1. Ga3In5Te4Se4 (No. 156): r²SCAN+D3(BJ) V/N 30.7 Å³ per atom
2. InZnMg (No. 12): PET-OMAD-S (machine-learned potential) V/N 20.4 Å³ per atom
3. spinel CdGa2O4 (Fd-3m), at 4 GPa: WC V/N 11.4 Å³ per atom
4. La2CaO4 (No. 227): PBEsol V/N 18.2 Å³ per atom